Q: What does r2SCAN give for NbCo2Ni (Ama2)?
A: The largest atomic moment is 1.33 μB, the magnetisation is 0.00 T, the size of the spin polarisation at Fermi level is 0.0 % and the lead of parallel spins over the best other order is -12 meV per magnetic atom.

Q: What does r2SCAN give for monoclinic sodium aluminum fluoride?
A: The net moment is 0.00 μB/atom.

Q: What does r2SCAN give for Y$_2$ZnO$_3$S (P6$_3$mc)?
A: The volume is 15.5 Å³/atom.

Task: estimate the r²SCAN+rVV10 result for uranyl bromide (UO$_2$Br$_2$) (Cmce).
Answer: energy of formation -2.25 eV/atom
When UO2Br2 (phase not stated) is measured, the formation enthalpy is -1137.4 kJ/mol (298.15 K, solution calorimetry).

Q: What does r²SCAN+rVV10 give for a (110)-oriented surface of CrGa$_4$ (Im$\bar{3}$m) (different surface termination, without spin polarization)?
A: The surface energy is 1.84 J/m2.

Q: What does PBEsol give for fluorine on the Si(111) surface strained by +2%?
A: The grafting energy is -0.806 eV per site.

Q: What does r²SCAN+rVV10 give for gadolinium diiodide (GdI$_2$) (P2/c)?
A: The net moment is 0.00 μB/atom.
As measured, GdI2 (P63/mmc) has a saturation moment per atom of 2.44 μB (bulk).

Q: What does r2SCAN give for Lu$_2$ScGa$_5$O$_{12}$ (I4$_1$/acd)?
A: The binding energy of a hydrogen-like donor is 25.89 meV, the orbital radius of a hydrogen-like donor is 17.3 Å and the static permittivity that screens a point charge is 15.9.

Q: What does r2SCAN give for the (21-30) surface of YF3 (P63/m)?
A: The surface energy is 0.57 J/m2.

Task: estimate the r²SCAN+rVV10 result for Bi$_2$NF$_3$ (P$\bar{4}$m2).
Answer: net moment 0.00 μB/atom

Q: What does r²SCAN+rVV10 give for Ag2ZnSnS4 (I-4)?
A: The density is 4.85 g/cm³, the energy above competing phases is 8 meV/atom and the cohesive energy is 3.46 eV/atom.
Experimentally, it has a density of 4.822 g/cm³ (pirquitasite, calculated from X-ray cell, X-ray diffraction).

Q: What does LDA give for Ti$_7$N$_8$ (Fm$\bar{3}$m) (compare: mixture)?
A: The volume in LDA is 9.47 Å³ per atom and the formation energy in LDA is -1.994 eV per atom.

Task: estimate the r²SCAN+rVV10 result for Ta2NbBi (P4/nmm).
Answer: net moment 0.00 μB/atom

Q: What does r2SCAN give for MgNi4P2 (P42/mnm)?
A: The volume is 12.0 Å³/atom.

Q: What does r2SCAN give for H|Ge2|Br at +0.18% strain with 21×10¹² electrons per cm²?
A: The Stark shift of the gap is -47 meV, the gate voltage is 2.81 V and the capacitance-equivalent thickness is 1.88 nm.

Q: What does PBEsol give for Th$_3$Cu$_4$Sn$_4$ (Immm)?
A: The volume is 21.3 Å³/atom.